Task: estimate the PBE result for AlLuO3 (#161).
Answer: formation energy -3.33 eV/atom

Task: estimate the PBEsol result for NiAu (P4/mmm) (spins ferromagnetic).
Answer: largest spin moment on one atom 0.314 μB